Simulation summary

[r²SCAN+rVV10] yttrium platinum antimonide Y6PtSb2 (P-62m): worst-axis resistivity scaling figure of merit ρ0 × λ = 74.0 ×10⁻¹⁶ Ω m², transport spin polarisation = 63 %